{"formula": "Ag₂SiSe₃", "sg": "P2₁/c", "xc": "DFT (r2SCAN)", "total magnetic moment per atom [Bohr magnetons per atom]": 0.0}
{"formula": "scandium nickel nitride Sc₆Ni₂N", "sg": "P2₁/c", "case": "(103̄) slab, spin-unpolarized", "xc": "DFT (r2SCAN)", "surface energy σ [J m⁻²]": 1.5}